Calculated properties

With PET-OMat-S (machine-learned potential), we obtain for rhombohedral Rb3K2CuP2 [R-3m, rhombohedral] a B_0 of 17 GPa.